Simulation summary

| Compound | Symmetry | Case | measured | Theory | Computed E_gap [eV] |
|---|---|---|---|---|---|
| Se₇Ta₂TeW₂ | P1, No. 1 | +0.8% uniaxial strain along [001] | - | r²SCAN+D3(BJ) | 0.00 |
| TiSi2-type Ge₂Ti | - | +5.4% shear strain between [010] and [001] | unstrained Ge2Ti (Fddd): band gap 0 eV (metallic, no gap) | GGA-PBEsol | 0.00 |
| HfZrSnS6 | P3m1 | +2% biaxial strain in the (0001) plane, other dimensions held | - | PBE+D3(BJ) | 0.86 |
| SrPbZr2O6 | P4/mmm | - | - | HSE | 4.31 |
| HfZrS3Se | P3m1 | +1.2% biaxial strain in the (0001) plane | - | HSE06@PBE | 1.45 |
| HfO₄Si | P-3m1, No. 164 | - | HfO4Si (amorphous): band gap 6.0 eV | GGA-PBE | 3.92 |
| Mg2PI | R3m | on the lattice of Mg2AsI | - | GW (G₀W₀@PBE) | 2.03 |
| Cr4GaAlC2 | P-6m2 | - | - | r²SCAN | 0.00 |
| Mg₂N₄SiSn | I-4, No. 82 | -0.75% uniaxial strain along [100] | - | HSE06@PBE | 3.55 |
| AgCuHgI₄ | P222, No. 16 | +1.6% biaxial strain in the (100) plane | - | PBE0 | 1.68 |
| GaTe | - | sheet, +0.75% biaxial strain in its plane | - | HSE | 2.19 |
| Ni₃PdSi₄ | Pm, No. 6 | +1.5% biaxial strain in the (100) plane | - | vdW-DF | 0.00 |
| Cd₂Li | P6/mmm, No. 191 | - | - | LDA | 0.00 |
| B₄FeMnMo₄ | P4/m, No. 83 | +1% biaxial strain in the (001) plane | - | GGA-PBEsol | 0.00 |
| Cu₉Mg₂Pr | P6₃/mmc, No. 194 | - | - | r²SCAN+D3(BJ) | 0.00 |
| wurtzite SnC | P63mc | +1.5% biaxial strain in the (0001) plane | - | GW (G₀W₀@PBE) | 1.11 |